α-Ti (P63/mmc), at 4.5 GPa by PBEsol => change in volume -3.476 %
aluminum arsenide (AlAs), ε_biax = -2.4% in the (110) plane by PBEsol (remark: doubtful: the result may have an error that comes from the set-up or the analysis) => mean electron mass 0.32 m_e; vs experiment: unstrained AlAs (zinc blende, F-43m): electron mass 0.71 m_e (density-of-states)
AlB3N4 (P-43m) by PBEsol => density 3.439 g/cm³, mean distance to the nearest neighbour 1.637 Å, lattice constant a 3.820 Å, mean distance from B to its 4 nearest neighbours 1.617 Å, mean distance from Al to its 4 nearest neighbours 1.778 Å
calcium metagermanate (CaGeO3) (R-3c) by PBEsol (remark: without LO-TO splitting) => top optical phonon 788 cm-1